First-principles data

With r²SCAN, we obtain for mercury(II) molybdate (HgMoO4) (P2/c, monoclinic) (remark: doubtful: two programs disagree under PBEsol) a reflectivity R(λ = 589 nm) of 24.13 %.